{"formula": "Th6N5", "sg": "#12", "xc": "Meep, on r²SCAN", "dense-line contrast of the mask [%]": 96.8, "mask-induced best-focus difference between two pitches [nm]": 6.0}
{"formula": "Mg2InAsN4", "sg": "#31", "xc": "r2SCAN meta-GGA", "net spin moment [μB/atom]": 0.00}
{"formula": "LiBaSb(10-12)", "sg": "#194", "xc": "r²SCAN+rVV10", "γ_surf [J/m^2]": 0.68}
{"formula": "Cu3Se2S", "sg": "#63", "xc": "r2SCAN meta-GGA", "rigidity modulus [GPa]": 24, "E-modulus [GPa]": 64}
{"formula": "AgAl2AsSe2", "sg": "#119", "case": "temperature: 300", "xc": "Boltzmann equation in PET-MAD, on a structure that the potential relaxed and DFT didn't", "mean LTC at 300 K (phonon Boltzmann equation, machine-learned force field) [W/m·K]": 2.72, "maximum directional lattice thermal conductivity κ_lat at T = 300 K (BTE with MLIP force constants) [W/m·K]": 3.38, "κ_L along the lowest-κ direction at 300 K (MLIP, BTE) [W/m·K]": 1.40, "anisotropy factor κ_lat(max)/κ_lat(min) at T = 300 K from the BTE with MLIP force constants": 2.42, "average isotopically pure lattice thermal conductivity at 300 K (BTE, machine-learning potential) [W/m·K]": 2.74, "average phonon linewidth-to-frequency ratio at 300 K from the Boltzmann transport equation with a machine-learned interatomic potential [%]": 2.43}
{"formula": "CsAg5Te4", "sg": "P2/c", "xc": "r2SCAN meta-GGA", "calculated density [g/cm3]": 6.66, "decomposition energy (negative if stable) [meV per atom]": 58, "cohesive energy [eV atom⁻¹]": 2.68, "D(E_F) [per eV per atom]": 0.49}
{"formula": "Sc3Zr2Sb3", "sg": "P63/mcm", "case": "(11-22) surface", "xc": "r²SCAN+rVV10", "γ_surf [J/m^2]": 1.43}
{"formula": "CuScS2", "sg": "#166", "xc": "HSE06 hybrid DFT", "heat of formation [eV atom⁻¹]": -1.44}
{"formula": "Na3Cd11", "sg": "#71", "xc": "r²SCAN+rVV10, for the best-conducting or the mean polarisation", "lowest plasmon energy for the most conductive or the average polarisation [eV]": 8.08}
{"formula": "ScInSe2", "sg": "#166", "case": "temperature: 600, bands: hse06", "xc": "Boltzmann transport with scattering in proportion to the density of states (r²SCAN's bands fitted to HSE06's, with spin-orbit coupling)", "S (undoped, T = 600 K, τ⁻¹ ∝ DOS) [μV/K]": 391}
{"formula": "CaCd4Te5", "sg": "#119", "case": "temperature: 300", "xc": "HSE06 hybrid DFT", "lattice thermal conductivity (LTC) along the highest-LTC direction, HSE06-BTE, 300 K [W/m·K]": 3.19, "directionally averaged lattice thermal conductivity κ_L of the isotopically pure crystal at 300 K from the HSE06 phonon BTE [W/m·K]": 2.62, "fraction of the scattering of heat-carrying phonons arising from four-phonon (4ph) processes in an HSE06 Boltzmann transport calculation at 300 K [%]": 23.2, "phonon MFP at 50% of cumulative κ_L at 300 K from the HSE06 Boltzmann transport equation [nm]": 41.0, "a-axis lattice thermal conductivity at 300 K (BTE, HSE06) [W/m·K]": 3.19, "lattice thermal conductivity κ_b at 300 K from HSE06 BTE calculations [W/m·K]": 3.19}
{"formula": "columbite MgNb2O6", "xc": "Boltzmann equation in the hybrid HSE06", "coherence (tunnelling) conductivity normalised to total κ_L at 300 K (HSE06 + BTE) [%]": 11.47, "highest-to-lowest directional ratio of lattice thermal conductivity κ_l at 300 K obtained by solving the BTE with HSE06": 1.68, "lattice thermal conductivity along the least conductive direction at 300 K (BTE, HSE06) [W/m·K]": 4.56, "average phonon broadening relative to mode frequency at 300 K from the BTE with the HSE06 hybrid functional [%]": 1.78, "direction-averaged lattice thermal conductivity κ_lat at 300 K from the HSE06 phonon BTE [W/m·K]": 5.65, "κ_l,avg (HSE06, T = 300 K, grain size 20 nm) [W/m·K]": 2.79}
{"formula": "Li2ZnGeO4", "sg": "Pmn21", "xc": "r²SCANh", "cell volume per atom [Å³ per atom]": 10.6}
{"formula": "Na3LiTeO5", "sg": "P-1", "xc": "Boltzmann equation in the hybrid HSE06", "coherence (tunnelling) conductivity normalised to total κ_L at 300 K (HSE06 + BTE) [%]": 13.39, "highest-to-lowest directional ratio of lattice thermal conductivity κ_l at 300 K obtained by solving the BTE with HSE06": 1.49, "lowest principal lattice thermal conductivity κ_lat at T = 300 K with the HSE06 hybrid functional [W/m·K]": 2.26, "average phonon broadening relative to mode frequency at 300 K from the BTE with the HSE06 hybrid functional [%]": 3.13, "direction-averaged lattice thermal conductivity κ_lat at 300 K from the HSE06 phonon BTE [W/m·K]": 2.95}
{"formula": "Ag2InBSe4", "sg": "#82", "xc": "HSE06 hybrid DFT", "calculated minimum direct energy gap [eV]": 1.67}
{"formula": "CuBeGaSe3", "sg": "Cm", "xc": "HSE06 hybrid DFT", "a-axis lattice thermal conductivity at 300 K (BTE, HSE06) [W/m·K]": 9.29, "lattice thermal conductivity κ_b at 300 K from HSE06 BTE calculations [W/m·K]": 10.94, "κ_L along c at 300 K (HSE06, phonon BTE) [W/m·K]": 8.58, "phonon MFP at 50% of cumulative κ_L at 300 K from the HSE06 Boltzmann transport equation [nm]": 147.6, "directionally averaged lattice thermal conductivity κ_L of the isotopically pure crystal at 300 K from the HSE06 phonon BTE [W/m·K]": 9.82, "fraction of the scattering of heat-carrying phonons arising from four-phonon (4ph) processes in an HSE06 Boltzmann transport calculation at 300 K [%]": 11.2}